## bcc elemental iron, (110)-oriented surface, thickness t = 11.8 Å
PET-OMat-S (machine-learned potential) results
surface energy γ: 2.58 J m-2
observed: Fe (α (bcc), Im-3m): mean surface energy 2.2 J/m²

## Al4TaTi (#63), neutral N in an interstitial position, supercell size: 36 atoms, reference: pure elements
hybrid DFT (HSE06) results
remark: doubtful: it includes the strain energy of another functional's geometry
formation energy: -0.37 eV

## tetragonal F6InKRb2, Si at the In position, 1 in every 4 substituted
hybrid DFT (HSE06) results
remark: doubtful: it includes the strain energy of another functional's geometry
substitution energy E_sub: -0.37 eV

## MoAl (P4/nmm), (100) surface, 4.8 Å film
hybrid DFT (HSE06) results
remark: doubtful: it includes the strain energy of another functional's geometry
surface energy γ: 2.86 J m-2

## Nb8Ta3 (#12)
DFT (r2SCAN) results
a: 13.58 Å
b-axis length: 4.671 Å
unit cell dimension c: 7.216 Å
lattice parameter β (conventional cell): 120.0 degrees

## Co4FeGa3 (#123)
PBEsol+DMFT results
largest long-lived d-shell local moment in the paramagnetic state: 2.555 μB
largest instantaneous d-shell moment m_inst: 2.771 μB

## MoPt2Si3 (Pmc21), Ir substituting for Pt (10-fold site), 1 in 8
DFT (r2SCAN) results
substitution energy E_sub: -0.06 eV

## CsIO6Pd (#149)
MACE-MPA-0 (machine-learned potential) results
arithmetic mean of the Voigt and Reuss shear moduli: 13.39 GPa
modulus of elasticity (Hill average): 35.50 GPa
stiffness matrix element C11: 92.83 GPa
stiffness matrix element C12: 43.02 GPa
stiffness matrix element C13: 9.93 GPa
stiffness matrix element C33: 38.47 GPa

## BaMg2S3 (#71), Se at the S position (6-fold site), 1 in every 27 substituted
PET-OMAD-S+D3(BJ) (machine-learned potential) results
substitution energy E_sub: 0.57 eV

## Co3Cu6NiPt2 (#8)
MACE-MPA-0 (machine-learned potential) results
transverse elastic wave velocity in the polycrystal: 2.330 km/s
θ_D from elastic constants: 336.3 K

## BaP2Pd2Sr (#164), (11-20)-oriented surface, thickness t = 4.1 Å
DFT (r2SCAN) results
work function φ: 2.39 eV

## Sc8C3O (R-3m)
TM results
mean density of states in a window of roughly ±0.4 eV centred on E_F: 0.639 states/eV per atom

## TaCrGaC (P-3m1)
SOGGA results
mean density of states in a window of roughly ±0.4 eV centred on E_F: 0.675 states/eV per atom

## AgBa4Li3Pd4Zn4 (#160)
hybrid DFT (HSE06) results
E_f: -0.46 eV atom⁻¹

## HgS4SeZn4 (#44), (100)-oriented surface, thickness t = 5.8 Å
DFT (r2SCAN) results
calculated direct gap E_g,dir: 1.940 eV

## HfO5Y2 (#63), (001)-oriented surface, thickness t = 16.1 Å
DFT (r2SCAN) results
E_vac − E_CBM: 0.92 eV

## Al3Co (#63), neutral Al-on-Co antisite, supercell of 24 atoms, under aluminum-rich conditions
DFT-PBEsol results
formation energy: 0.78 eV

## Zr2V3Ir (R-3m)
BEEF-vdW results
cell volume per atom: 16.7 Å³ per atom

## In3Se2 (R-3m), (10-11) surface, 7.0 Å film
hybrid DFT (HSE06) results
mean density of states in a window of roughly ±0.2 eV centred on E_F: 0.408 states/eV per atom

## BaY2Ag3 (P4/mmm), (110) surface, 5.2 Å film
DFT (LDA) results
remark: doubtful
mean density of states in a window of roughly ±0.2 eV centred on E_F: 0.962 states/eV per atom

## MoO12W4 (#139), neutral interstitial O, 34-site supercell
DFT-PBEsol results
mean density of states in a window of roughly ±0.4 eV centred on E_F: 0.350 states/eV per atom
spin polarisation in the vicinity of the Fermi level: -9.35 %
maximum spin magnetic moment on a single atom: 0.913 μB

## Hf2SSe3 (P3m1), neutral S vacancy, 24-atom cell
r2SCAN+D3(BJ) results
remark: doubtful: the moment doesn't fit the electron count, so bands are partly filled on this k-mesh
net spin magnetic moment per cell: 1.73 μB
maximum spin magnetic moment on a single atom: 0.247 μB

## L12 InNi3, Sn at the Ni position, 1 in every 24 substituted
optPBE-vdW results
mean density of states in a window of roughly ±0.4 eV centred on E_F: 1.117 states/eV per atom
maximum spin magnetic moment on a single atom: 0.003 μB

## tetragonal silver tantalate, (100)-oriented surface, thickness t = 8.3 Å
DFT (LDA) results
ionization energy: 6.48 eV